DFT results

LDA predicts that neutral antisite gallium on the indium sublattice (site 1 of 2) in AsGaIn₂Sb₂ (space group P4̄m2) (24 atoms per supercell, pure elements as reference) (remark: doubtful: it includes the strain energy of another functional's geometry) has a defect formation enthalpy ΔHf of 0.08 eV. PET-OMat-S (machine-learned potential) gives a neutral Sc vacancy (site 3 of 5) in Sc12ZrAl3 (space group P4/mmm) (32-atom cell, from the pure elements) a defect formation enthalpy ΔHf of 1.59 eV. r2SCAN+rVV10 predicts that a neutral vacancy on the germanium sublattice in CoGeNb (space group F4̄3m) (48 atoms per supercell, pure elements as reference) has a defect formation enthalpy ΔHf of 5.80 eV. OFR2 predicts that a neutral Ca vacancy in CaPtPdAl2 (space group P4/nmm) (40-atom cell, from the pure elements) (remark: doubtful: it includes the strain energy of another functional's geometry) has a defect formation enthalpy ΔHf of 3.17 eV.